TiZrSr2O6 (I4/m), (001) in-plane biaxial strain of +1.5% by DFT-PBE -> energy relative to the unstrained cell 4.677 meV/atom, mean in-plane stress, positive in tension 4.012 GPa
NiAg (P4/mmm), -1.2% uniaxial strain parallel to [001] by CHGNet 0.3.0 (machine-learned potential) -> energy relative to the unstrained cell 0.518 meV/atom, uniaxial stress, positive in tension -0.962 GPa
Zn2MgTe3 (P3m1), (11-20) biaxial strain, ε∥ = +1.6%, ε⊥ = 0 by DFT-PBEsol -> energy relative to the unstrained cell 4.566 meV/atom, mean in-plane stress, positive in tension 1.572 GPa
AlGaInP3 (Imm2), (001) in-plane biaxial strain of +2% by PBE+D3(BJ) -> energy relative to the unstrained cell 6.009 meV/atom, mean in-plane stress, positive in tension 2.163 GPa
LuCsS2 (P63/mmc), (0001) in-plane biaxial strain of +1.5% by DFT-PBEsol -> energy relative to the unstrained cell 3.317 meV/atom, mean in-plane stress, positive in tension 1.396 GPa
PbO, sheet, +3% biaxial strain in its plane by r²SCAN+rVV10+SOC -> energy relative to the unstrained cell 13.37 meV/atom, mean in-plane stress, positive in tension 1.725 N/m
MgO (Fm-3m), (111) in-plane biaxial strain of +0.8% by PET-OMat-S (machine-learned potential) -> energy relative to the unstrained cell 1.400 meV/atom, mean in-plane stress, positive in tension 2.899 GPa
SnGaFe6 (P4/mmm), under +1.5% shear between [100] and [001] by SevenNet-0 (machine-learned potential) -> energy relative to the unstrained cell 0.768 meV/atom, shear stress 1.256 GPa
NbSiC2 (P3m1), (11-20) in-plane biaxial strain of +1.2% by PET-OMat-S (machine-learned potential) -> energy relative to the unstrained cell 4.262 meV/atom, mean in-plane stress, positive in tension 4.592 GPa
SbNbN2Cl2 (R3m), under +6.75% shear between [1-100] and [0001] by r²SCAN+rVV10 -> energy relative to the unstrained cell 3.665 meV/atom, shear stress 1.048 GPa
Ca4PBiO (I4mm), (100) biaxial strain, ε∥ = +1%, ε⊥ = 0 by optB88-vdW -> energy relative to the unstrained cell 1.805 meV/atom, mean in-plane stress, positive in tension 1.185 GPa
tetragonal BiOBr (P4/nmm), +1.5% [100] uniaxial strain, lateral dimensions fixed by optB88-vdW -> energy relative to the unstrained cell 1.560 meV/atom, uniaxial stress, positive in tension 1.567 GPa
Co9S8 (Fm-3m), (001) in-plane biaxial strain of +2.25% by MACE-MPA-0 (machine-learned potential) -> energy relative to the unstrained cell 9.546 meV/atom, mean in-plane stress, positive in tension 4.748 GPa
CaNiGeH (P4/nmm), -0.5% biaxial strain in the (100) plane by PET-OMat-S (machine-learned potential) -> energy relative to the unstrained cell 0.282 meV/atom, mean in-plane stress, positive in tension -0.562 GPa
Zn3S2Se (C222), -2.4% uniaxial strain parallel to [010] by Stillinger-Weber (force field) (remark: doubtful: it relaxed to a cell whose proportions differ from the given one's by over 8%) -> energy relative to the unstrained cell 1.745 meV/atom, uniaxial stress, positive in tension -1.355 GPa
HfSi3O8 (C2/m), under +1.5% shear between [010] and [100] by DFT-PBE -> energy relative to the unstrained cell 1.107 meV/atom, shear stress 2.603 GPa
GeBi2Se2Te2, two-dimensional crystal, ΔL/L0 = +2% along the in-plane direction orthogonal to a shortest lattice vector, other dimensions clamped by PET-OMAD-S (machine-learned potential) -> energy relative to the unstrained cell 1.589 meV/atom, uniaxial stress, positive in tension 1.162 N/m
WMo2Hf3C3N3 (P31m), (0001) biaxial strain, ε∥ = +2%, ε⊥ = 0 by MACE-MPA-0 (machine-learned potential) -> energy relative to the unstrained cell 14.43 meV/atom, mean in-plane stress, positive in tension 9.746 GPa
beta-Ga2Se3 (Cc), -1.5% biaxial strain in the (001) plane by PET-MAD-S 1.6 (machine-learned potential) -> energy relative to the unstrained cell 2.973 meV/atom, mean in-plane stress, positive in tension -1.335 GPa
Nb2ZrHfO8 (Pmm2), (001) biaxial strain, ε∥ = +1%, ε⊥ = 0 by DFT-PBEsol -> energy relative to the unstrained cell 3.854 meV/atom, mean in-plane stress, positive in tension 6.130 GPa
Mo3WN4 (P-3m1), (0001) in-plane biaxial strain of +1.5% by PET-OMat-S (machine-learned potential) -> energy relative to the unstrained cell 9.715 meV/atom, mean in-plane stress, positive in tension 9.971 GPa
GaIn3Se4 (P3m1), (10-10) in-plane biaxial strain of +2% by MACE-MPA-0+D3(BJ) (machine-learned potential) -> energy relative to the unstrained cell 3.673 meV/atom, mean in-plane stress, positive in tension 0.968 GPa
AgNa4Cl5 (Immm), -1.5% biaxial strain in the (001) plane by CHGNet 0.3.0 (machine-learned potential) -> energy relative to the unstrained cell 0.911 meV/atom, mean in-plane stress, positive in tension -0.417 GPa
antiperovskite Na3OI, (001) in-plane biaxial strain of +1.2% by DFT-PBE -> energy relative to the unstrained cell 0.993 meV/atom, mean in-plane stress, positive in tension 0.669 GPa
chalcopyrite InAgSe2 (I-42d), (001) in-plane biaxial strain of -2% by DFT-PBEsol -> energy relative to the unstrained cell 2.955 meV/atom, mean in-plane stress, positive in tension -0.862 GPa
ZrTiBa2O6 (P4/mmm), +2% [100] uniaxial strain, lateral dimensions fixed by DFT-r2SCAN -> energy relative to the unstrained cell 5.300 meV/atom, uniaxial stress, positive in tension 6.034 GPa
PdPtSe2S2, two-dimensional crystal, -0.8% in-plane biaxial strain by PET-MAD-S 1.6 (machine-learned potential) -> energy relative to the unstrained cell 1.478 meV/atom, mean in-plane stress, positive in tension -1.115 N/m
InGa2As3 (P3m1), +1.6% biaxial strain in the (10-10) plane, other dimensions held by GFN1-xTB (tight binding) -> energy relative to the unstrained cell 5.223 meV/atom, mean in-plane stress, positive in tension 2.064 GPa
Ta2Al3C4 (P63/mmc), -2% biaxial strain in the (11-20) plane by MACE-MPA-0 (machine-learned potential) -> energy relative to the unstrained cell 11.72 meV/atom, mean in-plane stress, positive in tension -8.467 GPa
Nb3WO8 (Cmmm), +1% biaxial strain in the (010) plane by PET-OMat-S (machine-learned potential) -> energy relative to the unstrained cell 3.755 meV/atom, mean in-plane stress, positive in tension 4.523 GPa
Ge3Si5 (Cm), (100) in-plane biaxial strain of -1.5% by PET-OMat-S (machine-learned potential) -> energy relative to the unstrained cell 5.306 meV/atom, mean in-plane stress, positive in tension -2.538 GPa
ZrGeTe4 (Cmc21), under +1.5% shear between [100] and [001] by r²SCAN+D3(BJ) -> energy relative to the unstrained cell 0.462 meV/atom, shear stress 0.332 GPa